Simulation summary

- ordered Ba₀.₅Ca₀.₅ZnGa (P3̄m1): r²SCAN+SOC volume 24.2 Å³/atom